Calculated properties

Crystal	Case	Method	Remark	Result
Au(111) at a terrace loading of 3.4 F/nm²	etch step *AuF + *F → AuF2(g) (the Au is an adatom, and takes F from the terrace), simulation cell with a 1.16 nm² cross-section parallel to the surface	rev-vdW-DF2//r2SCAN+rVV10	not checked against measurements	reaction energy to the adsorbed products, before desorption -0.61 eV
Si0.5Ge0.5(100)-(2×1), with one F on each dimer atom	etch step (*Ge)(*Si)(*SiF)GeF + F(g) → (*Si)(*SiF)GeF2 + *Ge• (F• breaking the Ge-Ge back bond), at a site where one Ge atom starts bonded to F at 1.74, Si at 2.40, Si at 2.47, Ge at 2.44 Å, 1.22 nm² cell	rev-vdW-DF2//r2SCAN+rVV10	not checked against measurements; its electronic state is in doubt; one random arrangement of the alloy	E(product) − E(separated reactants) -3.29 eV
amorphous Si3N4 surface bearing 4.3 fluorine atoms and 4.3 NH groups per square nanometer	etch step (*N)2(*NH)SiF + HF(g) + NH3(g) → (*N)2SiF2···*NH2 + NH3(g) (HF adding across the Si-N back bond (to *NH), with NH3 as the proton's relay), initial Si coordination: F 1.59, N 1.69, N 1.80, N 1.84 Å, cell area 1.16 nm²	HSE06-D3(BJ)//r2SCAN+rVV10	not checked against measurements; its edge-sharing tetrahedra may be unusually reactive; one patch of a glass that a learned potential made; one site of one small amorphous model; other bonds change too; the surface is metastable, as it has a lower form	overall reaction energy (isolated reactants to isolated products) -2.69 eV; E(adsorbed products) − E(separated reactants) -3.40 eV; E_des of the gaseous product 0.71 eV
reaction Pt(CH3)2(Cp)* → Pt(CH3)2* + (Cp)* on Pt(111)	-	RPBE//rev-vdW-DF2	this method puts whole depositions too far uphill; an adsorbate's ring lies on the surface, and has nearly left its metal	ΔE of reaction with adsorbates at infinite separation -0.53 eV
Cl/Ge(001)-(2×1), Cl-covered everywhere but the reaction site	reaction Br* + H* → HBr(g) (recombinative desorption) at the two atoms of one dimer (Ge-Br and Sn-H), cell cross-section 2.56 nm² parallel to the surface	RPBE//r2SCAN+rVV10	not checked against measurements	overall reaction energy, products separated 0.85 eV; reaction energy to the adsorbed products, before desorption 0.75 eV; energy required to desorb the gaseous product 0.09 eV
reaction Ni(acac)2* → Ni(acac)* + acac* on Al-terminated NiAl(100)	acac: acetylacetonate	optB88-vdW//rev-vdW-DF2	this method puts whole depositions too far uphill	ΔE of reaction with adsorbates at infinite separation -0.92 eV
Al(CH3)ClF(ads) → AlClF(ads) + CH3(ads) on Al-terminated ZrAl3-type ZrAl3(110)	-	optB88-vdW//rev-vdW-DF2	this method puts whole depositions too far uphill	ΔE of reaction with adsorbates at infinite separation 0.41 eV
surface reaction CH3NH2* → CH3* + NH2* on η2 CuAl(001) (Al/Cu termination, b < c < a setting)	-	optB88-vdW//rev-vdW-DF2	not checked against measurements	ΔE of reaction with adsorbates at infinite separation -1.09 eV
reaction Ir(cyclo[CCH2CH2CHCHCH2CH2CH])(MeCp)* → Ir(MeCp)* + cyclo[CCH2CH2CHCHCH2CH2CH]* on Ir(100)	-	optB88-vdW//rev-vdW-DF2	this method puts whole depositions too far uphill; an adsorbate's ring lies on the surface, and has nearly left its metal	ΔE of reaction with adsorbates at infinite separation -0.34 eV
I elimination from cyclo[C(CH3)(SiI)CHCHCHCH]* to cyclo[C(CH3)(Si)CHCHCHCH]* + I* on HfSi(210) with Si termination (axes b < c < a)	-	RPBE//rev-vdW-DF2	not checked against measurements	ΔE of reaction with adsorbates at infinite separation 0.09 eV
α-cristobalite SiO2(101) with 4.9 single silanols per nm²	reaction O-SiH3* + OH → O-SiH2(OH)* + H (ligand's substitution by a radical; following O-H* + SiH3(NiPr2) → O-SiH3* + HNiPr2; the grafted Si is bonded to one O of the surface), 1.63 nm² cell	r2SCAN+rVV10	not checked against measurements	overall reaction energy ΔE (isolated reactants → isolated products) -2.02 eV; ΔE_rxn from separated reactants to products still adsorbed on the surface -2.12 eV; ΔE_des (gaseous product) 0.10 eV
amorphous Al3O3N	reaction Al-O + HBr → Al-Br + H-O of one molecule with one Al-O bond, at one 1.79 Å bond picked as typical, with the attacked Al bonded to 2 O and 2 N, and the leaving O to 3 Al at angles of 119° and 139° to the bond	rev-vdW-DF2 on r2SCAN+rVV10 geometries	the same calculation in r2SCAN+rVV10 missed its lab check on reaction energies; a learned potential made the glass; other bonds change too; the search is unsure in glasses with a metal; the molecule falls apart with no barrier; includes a lasting rearrangement of the glass	reaction energy relative to the gas-phase molecule and the pristine glass (negative = exothermic) 3.89 eV
dissociation SiH3CH3* → CH3* + SiH3* on the Si-terminated RhSi(011) surface (MnP structure, axis setting b < a < c) precovered with 12.6 Si atoms per nm²	1.58 nm² of surface per periodic cell	r2SCAN+rVV10//rev-vdW-DF2	not checked against measurements; the search may have missed a lower arrangement of the layer	ΔE of reaction with adsorbates at infinite separation -0.98 eV
reaction Ru(dmpd)2* + O* → Ru(CH3C(CH2)CC(CH2)CH3)(dmpd)* + OH* on Ru(10-11)	dmpd: 2,4-dimethylpentadienyl	optB88-vdW//rev-vdW-DF2	this method puts whole depositions too far uphill; close to its periodic image, so may depend on the cell's size	ΔE of reaction with adsorbates at infinite separation -2.73 eV
Al(iPr-amd)(C2H5)* → Al(C2H5)* + iPr-amd* on Al-terminated Ni2Al3(10-11)	iPr-amd: N,N'-diisopropylacetamidinate	RPBE//rev-vdW-DF2	this method puts whole depositions too far uphill	ΔE of reaction with adsorbates at infinite separation -0.80 eV
the reaction SiH3Cl* → SiH3* + Cl* on Si-terminated Mo3Si(110) precovered with 8.9 Cl per nm²	1.35 nm² cell	rev-vdW-DF2	not checked against measurements; the layer rearranges into a higher form than its reference, and a lower one may exist	ΔE of reaction with adsorbates at infinite separation 1.73 eV
otherwise H-covered Si(001)-2×1	reaction InCl3(g) → InCl2* + Cl* (dissociative adsorption) at neighbouring atoms of two dimers in one row (bare Si and bare Si), 2.36 nm² cell	rev-vdW-DF2//r2SCAN+rVV10	not checked against measurements	energy of the product relative to the separated reactants -3.22 eV
(-111) surface of monoclinic HfO2, hydroxylated with 2.3 terminal and 2.3 bridging OH per nm²	reaction O-H* + O-Si(SiCl3)Cl2* → (O)2Si(SiCl3)Cl* + HCl (later ligand exchange; following O-H* + Si2Cl6 → O-Si(SiCl3)Cl2* + HCl; the grafted Si is bonded to one OH of the surface; SiCl3 = trichlorosilyl), calculated in a cell of 1.31 square nanometers	HSE06-D3(BJ)//r2SCAN+rVV10	not checked against measurements; a surface group had already gained or lost an atom, unlike in the equation; the starting fragment isn't quite the equation's	energy of reaction including desorption of the gaseous product 0.79 eV
transfer of one H atom from adsorbed cyclo[CH2CH2CH2CH2CH2CH] to the surface, giving cyclo[CH2CH2CH2CH2CHCH]*, on the silicon-terminated (110) facet of Mo5Si3	-	optB88-vdW//rev-vdW-DF2	not checked against measurements	ΔE of reaction with adsorbates at infinite separation -0.38 eV
bare (110) facet of GaSb	etch step (*Sb)2(*SbBr)GaBr → the surface without it + GaBr(g) (GaBr leaving; once the site has reacted with 1 Br2), simulation cell with a 1.58 nm² cross-section parallel to the surface	HSE06-D3(BJ)//r2SCAN+rVV10	not checked against measurements; it's only for a move to another site	reaction energy to the adsorbed products, before desorption 1.11 eV
reaction HfH(cyclo[CCHCHCHCH])(NH)* → Hf(cyclo[CCHCHCHCH])(NH)* + H* on Hf/N-terminated HfN(100)	-	r2SCAN+rVV10//rev-vdW-DF2	this method puts whole depositions too far uphill	ΔE of reaction with adsorbates at infinite separation 0.86 eV
Ge(111), with one Br on each top Ge atom	etch step (*Ge)2GeBr2 + F(g) → (*Ge)GeBr2F + *Ge• (F• breaking the Ge-Ge back bond; once the site has reacted with 1 Br2), 1.25 nm² cell	rev-vdW-DF2//r2SCAN+rVV10	not checked against measurements; an adsorbed atom starts beneath the surface; includes the strain of a crowded layer; other bonds change too	E(product) − E(separated reactants) -5.30 eV
organosilicate glass (SiCOH) with one methyl group to each Si (modelled as Si22C22O33H66)	reaction Si-O + H2S → Si-SH + H-O of one molecule with one Si-O bond, at one 1.61 Å bond picked as typical, with the attacked Si bonded to 3 O and 1 C, and the leaving O to 2 Si at an angle of 149° to the bond	rev-vdW-DF2 on r2SCAN+rVV10 geometries	the same calculation in r2SCAN+rVV10 missed its lab check on reaction energies; the glass is a bond-switching model	reaction energy relative to the gas-phase molecule and the pristine glass (negative = exothermic) 0.95 eV
reaction CH4* → CH3* + H* on Si-terminated tetragonal WSi2(112) precovered with 4.8 CH3 per nm²	1.24 nm² of surface per periodic cell	optB88-vdW//rev-vdW-DF2	not checked against measurements	ΔE of reaction with adsorbates at infinite separation 0.66 eV
hydroxylated α-Al2O3(0001), with 15.3 bridging OH per nm²	reaction O-H* + O-In(OH)2* → (O)2In(OH)* + H2O (condensation; following O-H* + InMe3 → O-InMe2* + CH4 and then O-InMe2* + H2O → O-InMe(OH)* + CH4 and then O-InMe(OH)* + H2O → O-In(OH)2* + CH4; the grafted In is bonded to one O and two OH of the surface), calculated in a cell of 1.37 square nanometers	RPBE//r2SCAN+rVV10	not checked against measurements	energy of reaction including desorption of the gaseous product 0.84 eV; reaction energy at the most stable site found, to the separated products 0.77 eV; reaction energy to the adsorbed products, before desorption 0.59 eV; ΔE_des (gaseous product) 0.25 eV
SiH3CH3* → CH3* + SiH3* on PF3-precovered (4.3 nm⁻²) Co/Si-terminated CoSi(100)	1.17 nm² of surface per periodic cell	RPBE//rev-vdW-DF2	not checked against measurements	ΔE of reaction with adsorbates at infinite separation 0.42 eV
the reaction ZrCpCl3* + SiI3* → ZrCpCl2* + SiClI3* on Si-terminated ZrSi2(021) (axes c < a < b)	-	optB88-vdW//rev-vdW-DF2	this method puts whole depositions too far uphill	ΔE of reaction with adsorbates at infinite separation 0.62 eV
a-CaMgSi2O6	reaction Si-O + HF → Si-F + H-O of one molecule with one Si-O bond, lowest-lying among such bonds considered	r2SCAN on r2SCAN+rVV10 geometries	the same calculation in r2SCAN+rVV10 missed its lab check on reaction energies; a learned potential made the glass; the search is unsure in glasses with a metal	reaction energy relative to the gas-phase molecule and the pristine glass (negative = exothermic) -1.26 eV
reaction SiH3CH3* → SiH2CH3* + H* on Si-terminated tetragonal MoSi2(112) precovered with 3.6 (Cp) per nm²	1.65 nm² of surface per periodic cell	RPBE//rev-vdW-DF2	not checked against measurements; the layer rearranges into a higher form than its reference, and a lower one may exist; the search may have missed a lower arrangement of the layer	ΔE of reaction with adsorbates at infinite separation 0.63 eV
otherwise H-covered 3C-SiC(001)-2×1	reaction SiHCl(g) → SiHCl* (addition to dangling bonds; the Si atom bridges the two sites) at the two atoms of one dimer (bare Si and bare Si), cell cross-section 1.52 nm² parallel to the surface	rev-vdW-DF2//r2SCAN+rVV10	not checked against measurements; other bonds change too; the product isn't quite the equation's	energy of the product relative to the separated reactants -3.25 eV
reaction H2* → 2 H* on Si-terminated IrSi(011) (axes b < a < c) precovered with 8.9 Cl per nm²	1.57 nm² of surface per periodic cell	r2SCAN+rVV10//rev-vdW-DF2	not checked against measurements	ΔE of reaction with adsorbates at infinite separation -1.37 eV
*SiClCH3 → *SiCH3 + *Cl on the Co/Si-terminated CoSi2(110) facet	-	RPBE//rev-vdW-DF2	not checked against measurements	ΔE of reaction with adsorbates at infinite separation -0.39 eV